compound	space group	system	functional	result	experiment
HfTi2NbN4	P3m1, No. 156	-	PBEsol	cell volume per atom 10.1 Å³/atom	-
K2BeGeTe4	I-4, No. 82	under biaxial strain of +3% in the (001) plane	SOGGA11	direction-averaged optical dielectric constant 7.131; long-wavelength refractive index n∞ averaged over polarisation directions 2.670	-
Cd2Zr2Zn	I4/mmm	on the lattice of Mg2Zr2Zn	PBEsol	ρph(300 K) in the ab plane 20.70 μΩ-cm; ρc (phonon-limited, 300 K) 66.47 μΩ-cm; λe-ph 0.415; electron mean free path λ (300 K) 6.244 nm	-
PdNi2Ga	P4/mmm, No. 123	(110)-plane biaxial strain: +1.6%, cell clamped out of plane	r2SCAN	average DOS within approximately ±0.2 eV of the Fermi level 0.631 states/eV per atom; mean carrier speed at the Fermi energy 2.976 10⁵ m/s; near-EF spin polarization -65.48 %; maximum site-projected spin moment 0.498 Bohr magnetons; elastic strain energy 8.266 meV/atom; average in-plane stress (σxx + σyy)/2 (tensile > 0) 6.396 GPa	-
InGa4P2As3	R3m, No. 160	pressurized to 3 GPa	r2SCAN	lowest q = 0 optical phonon frequency ν_opt (minus sign if imaginary) 42.46 cm-1	-
ZrAg5	Cmmm, No. 65	-	HSE06	average DOS within approximately ±0.2 eV of the Fermi level 0.552 states/eV per atom	-
Pt2Cu3Ni3	Fmmm, No. 69	-	MACE-MPA-0 (machine-learned potential)	K0 175 GPa	-
Ru3Ni	Pmm2	-	PBEsol	K0 317 GPa	-
zinc-blende BP	-	-	HSE06+BSE	n(589 nm) with excitonic effects 3.223	refractive index 3.1 (at 589 nm)
SrZn2P	I-4m2, No. 119	-	PBEsol	elastic modulus C13 36.12 GPa; elastic modulus C33 104.1 GPa; elastic modulus C44 14.76 GPa; Drude plasma energy ħω_p averaged over directions 3.871 eV; unscreened plasma energy in the basal plane 4.110 eV; unscreened plasma frequency along c 3.341 eV	-
Cu2SiO4	I-42d, No. 122	under biaxial strain of -0.8% in the (001) plane	WC	magnetic moment per atom 0.17 μB/atom	-
H	I4/mmm, No. 139	pressurized to 2 GPa	r²SCAN+D3(BJ)	lowest q = 0 optical phonon frequency ν_opt (minus sign if imaginary) 263.3 cm-1	-